Q: What does HSE06 give for Ir on Si's site in 4H-SiC (P63mc) (4H polytype, charge 0, spin 1/2, on the hexagonal site of Si, about Cs symmetry, nucleus: Ir with 4 C at 1.99 to 2.05 Å, part of the defect and with the most spin) (remark: transition-metal guests' couplings missed their lab check; the orbital term is left out, and may be large; the isotropic part lacks core polarization; in a test radical the isotropic part was over 25% off the all-electron value)?
A: The anisotropic ¹⁹³Ir hyperfine constant b (A∥ = a + 2b) is 27.9 MHz.